Q: What does HSE06 on r²SCAN geometries give for slip by 1/2[110] on the (001) plane in cubic CdSe [F-43m, No. 216] (cut between adjacent atomic planes with a spacing of 1.53 Å) (remark: not checked against measurements)?
A: The unstable stacking fault energy (relaxed only along the normal) is 1166 mJ/m².